Crystal & Space group & Case & Theory & Remark & Result & experiment \\
\hline
Al$_6$Ag$_2$ZnNb$_4$Si$_3$ & Pmm2 & - & PBE & doubtful: the cell and its end members may not have kept one structure & Nb$_4$Zn$_3$Al$_6$Si$_3$–Nb$_4$Ag$_3$Al$_6$Si$_3$ mixing energy (Pmm2 endmembers as reference) -23.08 meV/atom & - \\
chalcopyrite InCuSe$_2$ & - & (110) face, 8.2 Å thick film & WC & - & calculated band gap E$_g$ 0.69 eV & bulk InCuSe2 (chalcopyrite, I-42d): band gap 1.02 eV \\
Hf2CN & P-1 & B substituting for C, 1 in 8 & PBE & - & electronic density of states near the Fermi level (within about 0.4 eV) 0.222 states/eV per atom & - \\
BiSbSeTe$_2$ & - & neutral Te on the Sb site in a sheet, 20-atom simulation cell & PBE & - & electron work function 4.59 eV & - \\
wurtzite CdS & P6$_3$mc & (10$\bar{1}$0) face, 7.1 Å thick film & r2SCAN & - & electron affinity (EA) 4.17 eV & CdS (P63mc): electron affinity 4.5 eV (approximate value) \\
SnGeSiN$_4$ & Imma & - & LDA & - & calculated widest gap in the density of states around E$_F$ 2.211 eV; calculated ε(lowest unoccupied) − ε(highest occupied) 2.211 eV & - \\
AgAl6 & C2/m & - & EAM (force field) & - & lowest zone-center optical phonon frequency (negative if imaginary) 100.8 cm⁻¹ & - \\
Al$_2$GaIn$_2$As$_5$ & R3m & - & PET-OMAD-S+D3(BJ) (machine-learned potential) & - & elastic Debye temperature θ$_D$ 281.3 K & - \\
Pt$_2$V & - & slab cut parallel to the (001) plane, around 13 angstroms thick, outermost platinum swapped out for nickel & vdW-DF & - & electronic density of states near the Fermi level (within about 0.2 eV) 1.199 states/eV per atom; spin polarization near E$_F$ 4.13 %; max. atomic spin moment m$_s$ 0.702 μB & - \\
PtIr & C2/m & (100) face, 18.0 Å thick film & PBE & - & calculated band gap E$_g$ 0.00 eV & - \\
Mg4H2O5 & P-3m1 & sheet, 1 layer & PBE+D3(BJ) & - & hole conductivity effective mass (directional harmonic mean) 0.758 m_e & - \\
Ta2NbWO6 & Cm & - & revTPSS & - & electronic density of states near the Fermi level (within about 0.4 eV) 0.276 states/eV per atom & - \\
Ge$_5$Si$_9$ & Imm2 & - & PBEsol & - & ΔE$_f$ 0.01 eV atom⁻¹ & - \\
AlScGa$_4$N$_6$ & Cm & - & r2SCAN+D3(BJ) & - & mean electronic dielectric constant ε$_∞$ 5.397; static refractive index n(0) averaged over directions 2.323 & - \\
RhAsI & P3m1 & - & PBEsol & - & electronic density of states near the Fermi level (within about 0.2 eV) 0.492 states/eV per atom; average electron speed at the Fermi level 5.013 10⁵ m/s & - \\
Hg$_8$ZnS$_3$Te$_6$ & P31m & - & r2SCAN & - & mean atomic volume 31.5 Å³/atom & - \\